DFT results

* SiO2(001) (I-42d)/cubic YN(100) junction: r2SCAN+rVV10 with HSE06 band edges valence offset (film less substrate) -3.35 eV, conduction offset (film less substrate) 3.41 eV
* hexagonal GaS(0001)/rhombohedral Te4O9(0001) junction: r2SCAN+rVV10 with HSE06 band edges valence offset (film less substrate) 1.39 eV, conduction offset (film less substrate) 0.0447 eV
* cubic CaTe(100)/orthorhombic Te2SO7(010) junction: r2SCAN+rVV10 with HSE06 band edges valence offset (film less substrate) 4.55 eV, conduction offset (film less substrate) 1.75 eV
* orthorhombic AlO2H(100)/tetragonal ZnCN2(100) junction: r2SCAN+rVV10 with HSE06 band edges valence offset (film less substrate) -1.62 eV, conduction offset (film less substrate) 1.31 eV